{"compound": "tetragonal Ba₃Hf₂O₇", "space_group": "#139", "method": "DFT-HSE06", "minimum vertical separation between the two lowest conduction bands near the CBM (HSE06, up to 5 eV) [eV]": 0.04}
{"compound": "orthorhombic Sr₄ZnSi₃", "space_group": "#25", "method": "DFT-r2SCAN", "formation energy from the elements [eV atom⁻¹]": -0.45}
{"compound": "monoclinic CuRhTe₄", "space_group": "#10", "method": "r2SCAN+rVV10", "formation energy from the elements [eV atom⁻¹]": -0.26}
{"compound": "tetragonal Ac₂SnTe", "space_group": "#141", "method": "DFT-r2SCAN", "remark": "85% if the elements aren't told apart", "surface area fraction of the dominant form on the equilibrium crystal shape [%]": 57}
{"compound": "monoclinic V₄Al₅(403̄) slab", "space_group": "#12", "method": "DFT-r2SCAN", "E_vac − EF [eV]": 4.35}
{"compound": "hcp cobalt(0001) slab", "space_group": "#194", "method": "DFT-r2SCAN", "remark": "on (0001)", "activation barrier Ea for dissociative adsorption of CO₂(g) calculated with the r2SCAN functional [eV]": 0.251, "r2SCAN CO₂* dissociation barrier [eV]": 0.32, "ETS(CO₂ dissociation, r²SCAN) [eV]": 0.25, "EFS(CO₂ dissociation, adjacent fragments, r²SCAN) [eV]": -0.70}
{"compound": "magnesium phosphate-III", "method": "DFT-r2SCAN", "theoretical E_gap [eV]": 5.92}
{"compound": "tetragonal Pt₆AlGe", "space_group": "#121", "method": "DFT-r2SCAN", "theoretical density [g/cm³]": 17.55, "E_compound − E_competing phases [meV/atom]": 10, "atomization energy per atom [eV atom⁻¹]": 5.72, "density of states at the Fermi level [per eV per atom]": 0.52}
{"compound": "monoclinic Mn₆Au(P₃O₁₀)(P₂O₇)₂", "space_group": "#11", "method": "r2SCAN+U", "theoretical density [g/cm³]": 4.15, "E_compound − E_competing phases [meV/atom]": 43}
{"compound": "trigonal CoAs₂O₆", "space_group": "#162", "method": "r2SCAN+U", "G [GPa]": 86, "modulus of elasticity in tension [GPa]": 221}
{"compound": "cubic La₈MgAl₇O₂₄", "space_group": "#221", "method": "DFT-r2SCAN", "net magnetization [Bohr magnetons per atom]": 0.00}
{"compound": "orthorhombic MoRhP(210) slab", "space_group": "#62", "method": "DFT-r2SCAN", "E_vac − EF [eV]": 4.63}
{"compound": "high-temperature barium metasilicate(001) slab", "method": "G0W0 from r2SCAN, with the vacuum from r2SCAN", "G0W0 electron affinity of the most stable surface [eV]": -0.29, "E_vac − E_VBM (G0W0, lowest-energy surface) [eV]": 7.29}
{"compound": "monoclinic HfZr₄N(100) slab", "space_group": "#15", "method": "DFT-r2SCAN", "remark": "on (100), next to Hf and Zr", "EFS(H₂ dissociation, adjacent fragments, r²SCAN) [eV]": -2.30}
{"compound": "orthorhombic germanium monoxide", "space_group": "#19", "method": "DFT-r2SCAN", "formation energy from the elements [eV atom⁻¹]": -1.17, "lab value": "GeO (phase not stated): formation enthalpy = -262 kJ/mol (298 K)"}
{"compound": "orthorhombic SrZn₂O₃", "space_group": "#71", "method": "DFT-r2SCAN", "net magnetization [Bohr magnetons per atom]": 0.00}
{"compound": "tetragonal SrNi₂Sb₂(103) slab", "space_group": "#139", "method": "the study of adsorption in BEEF-vdW (on RPBE's structures)", "BEEF-vdW ensemble uncertainty in the H adsorption energy [eV]": 0.07, "BEEF-vdW ensemble uncertainty in the S adsorption energy [eV]": 0.17, "Bayesian error estimate (BEEF-vdW) for the difference in hydrogen and sulfur adsorption energies [eV]": 0.18}
{"compound": "triclinic NaAg₂₃S₈F₈", "space_group": "#1", "method": "DFT-r2SCAN", "net magnetization [Bohr magnetons per atom]": 0.00}
{"compound": "tetragonal ordered ZnSn₀.₅Ge₀.₅As₂", "space_group": "#82", "method": "DFT-r2SCAN", "V/N [Å³ per atom]": 23.9}
{"compound": "rhombohedral NaDySe₂", "space_group": "#166", "method": "DFT-r2SCAN", "r2SCAN high-frequency relative permittivity": 5.49}
{"compound": "orthorhombic magnesium germanium nitride(010) slab", "system": "atoms: as cut, against: GaN", "method": "band alignment in G0W0 (on r2SCAN's bands)", "ΔEc relative to GaN (G0W0) [eV]": 1.08, "G0W0 hole injection barrier from GaN [eV]": 0.06, "minimum carrier injection barrier from GaN in G0W0 [eV]": 0.06}
{"compound": "Hf7TiO16", "space_group": "Fm-3m", "system": "compare: mixture", "method": "LDA against the same mixture relaxed again", "LDA energy relative to the mixture of competing phases [meV/atom]": 96}
{"compound": "hexagonal tricalcium silicate", "space_group": "#186", "method": "DFT-r2SCAN", "formation energy from the elements [eV atom⁻¹]": -3.27, "lab value": "Ca3SiO5 (hatrurite, R3m): formation enthalpy = -2929 kJ/mol, or -3.3732 eV/atom (298 K)"}
{"compound": "tetragonal Nd₃Ru₂B₂N₃", "space_group": "#139", "system": "neutral N monovacancy, N-rich limit", "method": "DFT-r2SCAN", "formation energy [eV]": 2.89}
{"compound": "Ti3B3N", "space_group": "Cmcm", "method": "DFT-r2SCAN", "net magnetization [Bohr magnetons per atom]": 0.00}
{"compound": "hexagonal In₂SeS₂(101̄1) slab", "space_group": "#169", "method": "DFT-r2SCAN", "E_surf [J/m2]": 0.39}
{"compound": "In3AsP2", "space_group": "Cc", "system": "P on In's site", "method": "the study of a defect in DD-RSH-CAM (with r2SCAN+rVV10's lattice and size correction)", "DD-RSH-CAM donor ionization energy [eV]": 0.12, "min(ET − EV, EC − ET) for the deepest defect level in DD-RSH-CAM [eV]": 0.22}
{"compound": "In2ZrSe3", "space_group": "P21/m", "method": "r2SCAN+rVV10", "theoretical density [g/cm³]": 5.69, "E_compound − E_competing phases [meV/atom]": 39, "atomization energy per atom [eV atom⁻¹]": 4.19}
{"compound": "monoclinic Ge₂₃O₄₄(CO₄)", "space_group": "#5", "method": "r2SCANh", "theoretical E_gap [eV]": 5.01}
{"compound": "CaCd2Sb2", "space_group": "P-3m1", "method": "r2SCAN+rVV10", "minimum site-exchange energy of two unlike atoms [eV]": 1.43}
{"compound": "cubic Sc₃GaO₆(111) slab", "space_group": "#206", "method": "DFT-r2SCAN", "E_surf [J/m2]": 1.04}
{"compound": "cubic Zr₄Zn₂O", "space_group": "#227", "method": "DFT-r2SCAN", "area-weighted mean surface energy from the Wulff construction [J/m2]": 1.83, "surface area fraction of the dominant form on the equilibrium crystal shape [%]": 35, "flatness of the equilibrium crystal habit": 1, "elongation of the crystal's equilibrium form": 1, "sphericity of the equilibrium crystal shape": 0.98, "formation energy E_f of 5 nm NPs [eV atom⁻¹]": -0.814}